DFT (r2SCAN) predicts that Cd4BeS5 (No. 82) has a V/N of 22.6 Å3/atom.